With r2SCAN meta-GGA, we obtain for BaInAlF6 (P3m1) a nearest neighbours (Al–F) of 1.81 Å, a nearest neighbours (In–F) of 2.68 Å and a nearest neighbours (Ba–F) of 2.77 Å.
With r2SCAN+rVV10, we obtain for Zr$_2$SeS$_3$ (C2/m, monoclinic) a nearest neighbours (Zr–S) of 2.55 Å and a nearest neighbours (Zr–Se) of 2.69 Å.
Calculations on CoTl$_3$Cl$_5$ (I4/mcm, tetragonal) with r2SCAN+U+rVV10 yield a nearest neighbours (Co–Cl) of 2.27 Å and a nearest neighbours (Tl–Cl) of 3.11 Å.
With r2SCAN meta-GGA, we obtain for PtGeSe (Pca2$_1$, orthorhombic) a nearest neighbours (Ge–Se) of 2.47 Å and a nearest neighbours (Pt–Ge) of 2.47 Å.